Relaxed structures from a DFT study of the In vacancy at the P core of the 90° Shockley partial in InP (F-43m)

They can include metastable forms and reference structures, such as a clean host or a free molecule. Learned potentials proposed many of the starting structures, and made any amorphous part.

The defect in the dipole's cell (In287P288, net moment 1 μB), relaxed in r2SCAN:
575
Lattice="20.4103 -20.5032 0.021 22.9027 20.5032 -0.0398 0 0 16.707" pbc="T T T"
P 21.133 -7.261 0.005
P 28.307 -7.25 0.01
In 8.948 -6.41 0.008
In 23.545 -6.395 0.007
In 30.706 -6.384 0.04
P 37.662 -3.881 0.03
P 8.855 -3.843 0.007
P 23.676 -3.84 0.001
P 30.752 -3.837 0.042
In 18.92 -2.983 0.003
In 26.087 -2.954 0.006
P 3.579 -0.45 0.019
P 19.318 -0.444 0.005
In 29.191 0.333 0.024
In 8.176 0.438 0.036
In 21.744 0.438 -0.01
P 22.07 2.986 -0.004
P 15.012 3.114 -0.006
In 24.504 3.846 -0.003
In 17.392 3.921 0.004
P 31.902 6.309 0.016
P 24.605 6.407 -0.005
P 17.442 6.462 0.014
In 27.037 7.232 -0.001
In 34.311 7.225 -0.024
In 12.669 7.293 -0.015
In 19.841 7.294 0.001
P 12.651 9.826 0
P 19.841 9.843 0.01
P 27.056 9.801 -0.012
In 29.48 10.639 0
In 15.038 10.689 0.049
In 22.24 10.693 -0.009
P 29.441 13.213 -0.024
P 22.181 13.252 -0.014
In 17.373 14.075 0.015
In 24.587 14.092 -0.027
In 19.619 17.505 -0.027
In 31.934 3.705 0.092
P 14.984 13.236 0.121
In 14.554 0.605 0.204
In 33.077 -2.821 0.385
P 33.808 -0.255 1.072
In 12.049 0.638 1.431
P 35.948 -0.513 1.725
P 12.741 -3.724 1.943
In 12.665 -6.319 2.033
P 30.361 -0.564 2.043
In 25.392 0.421 2.009
In 40.853 0.449 2.032
P 11.442 3.069 2.008
In 35.546 3.721 2.021
In 6.761 3.905 2.028
In 13.805 3.98 2.048
P 35.536 6.323 2.044
In 9.072 7.317 2.039
In 23.22 17.507 2.042
P 22.866 20.059 2.024
P 17.641 -17.503 2.073
In 20.044 -16.65 2.081
P 19.924 -14.096 2.083
P 27.1 -14.058 2.074
In 15.043 -13.267 2.083
In 22.323 -13.239 2.084
P 15.043 -10.684 2.082
P 22.288 -10.686 2.086
P 29.457 -10.655 2.086
In 10.214 -9.806 2.104
In 17.466 -9.824 2.09
In 24.685 -9.82 2.091
In 31.865 -9.848 2.101
P 17.513 -7.256 2.097
P 24.714 -7.274 2.092
P 31.838 -7.319 2.113
P 10.231 -7.209 2.092
In 19.941 -6.403 2.095
In 27.115 -6.419 2.096
P 27.191 -3.882 2.085
P 5.218 -3.845 2.094
P 20.084 -3.843 2.102
In 7.637 -2.97 2.127
In 22.516 -2.969 2.089
In 36.427 -3.042 2.104
In 15.273 -2.943 2.066
In 29.552 -2.944 2.103
P 15.852 -0.443 2.148
P 22.926 -0.43 2.067
In 4.763 0.43 2.109
In 18.245 0.435 2.129
P 33.193 2.654 2.074
P 4.409 2.975 2.065
P 18.501 2.989 2.094
P 25.727 2.973 2.063
In 28.213 3.773 2.062
In 20.907 3.854 2.091
P 21.004 6.412 2.091
P 28.259 6.353 2.074
P 13.85 6.504 2.089
In 30.711 7.162 2.125
In 16.256 7.301 2.101
In 23.414 7.269 2.084
P 16.242 9.843 2.124
P 23.436 9.831 2.081
P 30.715 9.765 2.083
In 18.637 10.688 2.098
In 25.851 10.672 2.075
P 18.578 13.237 2.1
P 25.809 13.24 2.065
In 20.966 14.096 2.076
In 28.225 14.088 2.066
P 20.833 16.651 2.058
In 34.188 -6.401 2.234
P 7.226 -0.416 2.218
P 34.075 -3.86 2.458
P 12.183 -0.404 3.851
In 28.96 0.318 3.95
P 39.56 -0.421 4.048
In 37.047 0.439 3.968
P 13.855 -7.201 4.148
In 11.599 -2.913 4.092
P 26.489 -0.455 4.122
In 1.137 0.43 4.141
P 14.913 2.99 4.125
P 36.862 2.988 4.113
P 7.926 3.124 4.144
In 24.525 3.837 4.15
In 39.289 3.834 4.115
In 10.311 3.982 4.101
P 10.27 6.508 4.127
In 34.296 7.177 4.136
P 29.504 13.272 4.146
P 24.436 16.638 4.134
In 19.612 17.543 4.126
P 21.242 -17.522 4.17
In 23.629 -16.653 4.173
P 16.288 -14.105 4.167
P 23.515 -14.104 4.174
In 18.701 -13.249 4.17
In 25.903 -13.239 4.173
P 11.42 -10.722 4.179
P 18.679 -10.688 4.173
P 25.86 -10.696 4.178
In 13.825 -9.796 4.163
In 21.091 -9.831 4.175
In 28.253 -9.848 4.178
P 21.133 -7.274 4.178
P 28.248 -7.32 4.187
In 30.654 -6.531 4.208
In 16.305 -6.378 4.183
In 23.541 -6.404 4.177
In 9.021 -6.298 4.181
P 30.596 -4.033 4.171
P 23.669 -3.852 4.176
P 37.669 -3.861 4.181
P 16.42 -3.81 4.195
P 9.049 -3.68 4.183
In 3.935 -3.016 4.173
In 18.892 -2.969 4.186
In 26.079 -2.98 4.166
P 3.551 -0.465 4.155
P 19.335 -0.433 4.246
In 14.643 0.43 4.205
In 21.782 0.433 4.185
P 29.396 2.866 4.157
P 22.09 2.984 4.17
In 31.948 3.465 4.197
In 17.318 3.849 4.171
P 31.921 6.163 4.177
P 17.405 6.407 4.187
P 24.62 6.405 4.162
In 27.051 7.241 4.153
In 12.669 7.327 4.175
In 19.808 7.26 4.176
P 19.824 9.815 4.18
P 27.082 9.819 4.156
P 12.644 9.857 4.183
In 15.045 10.678 4.21
In 22.224 10.675 4.169
In 29.509 10.678 4.158
P 22.17 13.234 4.162
In 17.373 14.09 4.183
In 24.572 14.078 4.15
In 8.269 0.616 4.316
P 15 13.215 4.256
In 32.82 -2.928 4.552
P 32.111 -0.506 5.172
In 10.966 0.634 5.799
P 30.081 -0.668 6.036
P 36.101 -0.489 6.132
In 40.813 0.431 6.135
P 17.614 -17.517 6.248
P 15.052 -10.664 6.249
In 7.622 -2.984 6.249
In 4.661 0.433 6.248
In 25.381 0.436 6.225
P 4.404 2.982 6.24
P 25.71 2.984 6.245
P 11.437 3.091 6.194
In 28.177 3.795 6.209
In 13.855 3.894 6.237
P 13.839 6.44 6.248
P 28.252 6.367 6.241
P 35.563 6.383 6.232
In 30.707 7.157 6.227
In 9.072 7.306 6.226
In 23.413 7.257 6.248
P 30.714 9.76 6.236
In 25.849 10.66 6.241
P 25.802 13.226 6.235
In 20.96 14.099 6.244
In 28.218 14.071 6.227
P 20.821 16.657 6.216
In 23.21 17.513 6.217
P 22.856 20.066 6.179
In 20.024 -16.664 6.256
P 19.91 -14.107 6.263
P 27.097 -14.062 6.271
In 22.312 -13.251 6.265
In 15.067 -13.236 6.254
P 22.277 -10.696 6.268
P 29.454 -10.663 6.267
In 10.214 -9.815 6.261
In 17.476 -9.821 6.259
In 24.674 -9.833 6.265
In 31.856 -9.845 6.297
P 17.524 -7.259 6.258
P 24.694 -7.286 6.272
P 31.84 -7.318 6.31
P 10.227 -7.216 6.267
In 27.095 -6.452 6.275
In 19.949 -6.405 6.265
In 12.661 -6.328 6.255
P 5.206 -3.866 6.25
P 27.147 -3.913 6.278
P 20.091 -3.848 6.265
P 12.729 -3.729 6.258
In 29.543 -3.148 6.271
In 22.521 -2.976 6.265
In 36.475 -3.028 6.269
In 15.238 -2.921 6.301
P 7.063 -0.46 6.29
P 22.944 -0.44 6.268
In 18.095 0.442 6.31
P 18.479 2.985 6.262
In 20.899 3.843 6.251
In 35.639 3.813 6.25
In 6.764 3.902 6.263
P 21 6.404 6.261
In 16.237 7.284 6.274
P 16.231 9.83 6.296
P 23.433 9.821 6.253
In 18.63 10.673 6.265
P 18.576 13.222 6.26
In 34.224 -6.476 6.376
P 15.613 -0.374 6.41
P 33.25 2.88 6.406
P 34.153 -3.948 6.471
In 33.764 0.363 6.849
P 10.536 -0.473 8.065
In 29.1 0.396 8.206
In 37.346 0.396 8.157
P 21.24 -17.527 8.342
P 16.285 -14.096 8.348
In 13.837 -9.815 8.344
P 13.886 -7.235 8.326
In 16.327 -6.402 8.35
P 37.676 -3.917 8.349
P 16.469 -3.842 8.348
In 3.96 -3.006 8.345
In 11.275 -2.957 8.26
P 39.748 -0.452 8.271
P 26.601 -0.437 8.286
In 1.129 0.422 8.326
In 21.751 0.439 8.333
P 29.393 2.945 8.31
P 36.89 2.933 8.328
P 7.949 2.993 8.323
P 22.072 2.987 8.345
P 15.012 3.115 8.346
In 24.507 3.846 8.329
In 39.294 3.845 8.311
In 10.292 3.947 8.297
P 24.607 6.406 8.34
P 10.262 6.476 8.309
In 27.04 7.229 8.33
In 34.31 7.218 8.323
In 12.667 7.284 8.337
P 12.649 9.815 8.349
P 27.057 9.798 8.332
In 29.484 10.627 8.325
In 22.237 10.692 8.341
P 29.442 13.204 8.319
P 22.175 13.251 8.335
In 24.583 14.089 8.323
P 24.452 16.651 8.304
In 19.623 17.495 8.317
In 23.627 -16.657 8.35
P 23.523 -14.102 8.352
In 18.7 -13.243 8.352
In 25.902 -13.201 8.35
P 11.419 -10.692 8.36
P 18.675 -10.68 8.354
P 25.879 -10.657 8.354
In 21.088 -9.824 8.355
In 28.279 -9.804 8.355
P 21.13 -7.265 8.36
P 28.301 -7.259 8.364
In 8.948 -6.412 8.355
In 23.541 -6.398 8.361
In 30.706 -6.419 8.393
P 30.779 -3.868 8.386
P 8.854 -3.845 8.358
P 23.674 -3.841 8.363
In 18.92 -2.983 8.357
In 26.086 -2.962 8.36
P 3.577 -0.453 8.37
P 19.323 -0.443 8.356
In 8.175 0.434 8.389
In 31.878 3.739 8.41
In 17.391 3.926 8.355
P 31.891 6.326 8.361
P 17.439 6.468 8.364
In 19.839 7.296 8.351
P 19.835 9.846 8.358
In 15.042 10.663 8.394
In 17.381 14.045 8.353
P 14.993 13.203 8.45
In 14.554 0.606 8.555
In 33.187 -3.074 8.652
P 33.956 -0.619 9.303
In 12.049 0.637 9.783
P 36.034 -0.631 10.116
P 12.741 -3.72 10.296
P 17.644 -17.51 10.425
In 20.046 -16.651 10.433
P 19.923 -14.097 10.436
P 27.097 -14.063 10.428
In 15.029 -13.279 10.438
In 22.323 -13.238 10.437
P 15.036 -10.694 10.437
P 22.29 -10.683 10.44
P 29.452 -10.664 10.441
In 17.461 -9.83 10.443
In 24.688 -9.815 10.444
P 24.72 -7.265 10.446
P 10.231 -7.201 10.443
In 19.938 -6.405 10.449
In 27.121 -6.41 10.447
In 12.666 -6.314 10.384
P 5.216 -3.85 10.443
P 27.223 -3.859 10.443
In 22.511 -2.968 10.445
In 15.273 -2.94 10.418
P 30.04 -0.498 10.385
P 22.915 -0.427 10.424
In 25.367 0.44 10.36
In 40.861 0.443 10.376
P 4.409 2.972 10.417
P 18.502 2.993 10.445
P 25.708 2.986 10.418
P 11.443 3.067 10.362
In 35.54 3.698 10.41
In 28.177 3.801 10.418
In 6.761 3.9 10.381
In 20.909 3.857 10.441
In 13.806 3.979 10.401
P 35.513 6.304 10.404
P 21.005 6.416 10.441
P 28.247 6.373 10.425
P 13.85 6.502 10.443
In 9.07 7.308 10.393
In 23.417 7.268 10.432
P 23.435 9.831 10.432
P 30.708 9.797 10.429
In 25.853 10.669 10.423
P 25.807 13.236 10.415
In 20.965 14.09 10.43
In 28.225 14.082 10.411
P 20.831 16.645 10.41
In 23.219 17.502 10.394
P 22.871 20.054 10.376
In 31.863 -9.876 10.454
In 10.216 -9.796 10.451
P 17.511 -7.26 10.452
P 31.844 -7.349 10.467
P 20.081 -3.844 10.457
In 36.509 -3.145 10.47
In 7.636 -2.972 10.479
In 29.628 -3.035 10.467
P 15.854 -0.44 10.499
In 4.762 0.427 10.461
In 18.247 0.439 10.479
In 30.684 7.209 10.452
In 16.256 7.301 10.458
P 16.239 9.842 10.485
In 18.636 10.681 10.453
P 18.576 13.23 10.455
In 34.223 -6.513 10.598
P 7.226 -0.418 10.571
P 33.034 2.869 10.566
P 34.156 -3.986 10.792
In 32.353 0.399 11.032
P 12.184 -0.402 12.204
In 37.094 0.425 12.346
In 11.599 -2.911 12.445
P 39.588 -0.432 12.402
In 28.837 0.411 12.431
P 21.248 -17.523 12.52
In 23.634 -16.651 12.524
P 16.287 -14.105 12.52
P 23.517 -14.103 12.527
In 18.703 -13.249 12.523
In 25.905 -13.237 12.526
P 11.422 -10.693 12.533
P 18.681 -10.687 12.526
P 25.861 -10.692 12.532
In 13.832 -9.783 12.516
In 21.093 -9.829 12.529
In 28.254 -9.847 12.531
P 21.137 -7.27 12.531
P 28.248 -7.315 12.54
P 13.858 -7.191 12.501
In 16.308 -6.374 12.536
In 23.545 -6.399 12.533
In 9.022 -6.293 12.534
P 30.64 -4.053 12.544
P 16.419 -3.806 12.548
P 23.677 -3.845 12.529
P 9.049 -3.676 12.535
In 3.936 -3.02 12.525
In 18.889 -2.966 12.539
In 26.09 -2.981 12.529
P 3.554 -0.468 12.509
P 26.433 -0.437 12.497
In 1.141 0.428 12.492
In 21.774 0.439 12.543
P 29.363 2.938 12.533
P 14.915 2.991 12.48
P 22.086 2.989 12.525
P 36.869 2.971 12.475
P 7.926 3.123 12.498
In 24.518 3.846 12.515
In 39.299 3.835 12.465
In 17.32 3.851 12.526
In 10.312 3.979 12.455
P 17.406 6.409 12.544
P 24.618 6.411 12.518
P 10.27 6.505 12.481
In 27.049 7.248 12.519
In 34.312 7.217 12.497
In 12.67 7.322 12.532
In 19.81 7.261 12.532
P 19.823 9.817 12.539
P 27.079 9.825 12.512
P 12.646 9.851 12.542
In 22.225 10.673 12.523
In 29.503 10.691 12.514
P 22.169 13.232 12.518
P 29.502 13.281 12.499
In 24.574 14.075 12.504
P 24.436 16.635 12.488
In 19.628 17.529 12.492
In 30.662 -6.566 12.559
P 37.693 -3.893 12.582
P 19.331 -0.43 12.599
In 14.644 0.432 12.557
P 31.883 6.341 12.568
In 15.05 10.663 12.587
In 17.386 14.061 12.555
In 8.269 0.615 12.669
In 31.861 3.758 12.651
P 15.009 13.199 12.66
In 32.925 -3.095 12.882
P 32.25 -0.616 13.511
In 10.966 0.635 14.153
P 30.177 -0.612 14.352
P 36.129 -0.482 14.487
In 40.828 0.434 14.494
P 11.437 3.092 14.549
P 22.866 20.066 14.534
P 17.628 -17.514 14.594
In 20.036 -16.659 14.605
P 19.917 -14.102 14.614
P 27.099 -14.058 14.624
In 15.075 -13.228 14.608
In 22.318 -13.244 14.617
P 15.056 -10.656 14.601
P 22.284 -10.689 14.621
P 29.459 -10.656 14.621
In 10.216 -9.799 14.623
In 17.48 -9.817 14.613
In 24.682 -9.822 14.619
P 17.526 -7.255 14.61
P 24.708 -7.273 14.624
P 10.228 -7.204 14.622
In 19.951 -6.403 14.619
In 27.11 -6.43 14.632
In 12.663 -6.321 14.61
P 5.207 -3.865 14.606
P 27.183 -3.885 14.628
P 20.091 -3.846 14.615
P 12.729 -3.724 14.612
In 29.583 -3.104 14.619
In 7.624 -2.983 14.604
In 22.52 -2.975 14.619
In 36.473 -3.024 14.646
P 7.064 -0.459 14.645
P 22.931 -0.437 14.628
In 4.662 0.434 14.602
In 25.359 0.448 14.626
P 4.406 2.984 14.593
P 18.48 2.985 14.617
P 25.697 2.993 14.613
In 20.898 3.844 14.61
In 28.162 3.804 14.626
In 35.643 3.836 14.598
In 6.766 3.904 14.616
In 13.856 3.894 14.592
P 13.84 6.44 14.606
P 21.001 6.405 14.617
P 28.242 6.378 14.614
P 35.567 6.402 14.585
In 30.675 7.222 14.65
In 9.075 7.311 14.579
In 16.239 7.282 14.636
In 23.414 7.259 14.608
P 23.435 9.822 14.609
P 30.704 9.807 14.61
In 18.634 10.672 14.631
In 25.851 10.661 14.601
P 18.581 13.222 14.641
P 25.803 13.228 14.591
In 20.965 14.097 14.605
In 28.219 14.073 14.585
P 20.827 16.656 14.585
In 23.216 17.512 14.575
In 31.863 -9.837 14.654
P 31.846 -7.307 14.672
In 15.238 -2.919 14.655
In 18.093 0.443 14.665
P 33.238 2.93 14.713
P 16.236 9.827 14.671
In 34.218 -6.43 14.765
P 15.611 -0.372 14.764
P 34.135 -3.885 14.944
In 33.847 0.457 15.243
P 10.536 -0.472 16.419
In 37.361 0.431 16.518
In 11.275 -2.956 16.615
P 26.637 -0.441 16.633
P 39.753 -0.443 16.626
P 21.241 -17.524 16.697
In 23.628 -16.654 16.704
P 16.299 -14.082 16.699
P 23.526 -14.099 16.705
In 18.711 -13.234 16.704
In 25.905 -13.196 16.703
P 11.42 -10.686 16.714
P 18.681 -10.673 16.706
P 25.884 -10.653 16.708
In 13.839 -9.811 16.697
In 21.093 -9.819 16.708
In 28.284 -9.794 16.707
P 13.886 -7.231 16.678
In 16.328 -6.4 16.703
P 16.469 -3.84 16.701
In 3.964 -3.002 16.701
In 1.131 0.425 16.684
P 29.432 2.911 16.669
P 7.949 2.996 16.677
P 36.918 2.967 16.657
In 39.316 3.861 16.653
In 10.292 3.952 16.651
P 10.264 6.481 16.663
P 24.457 16.653 16.662
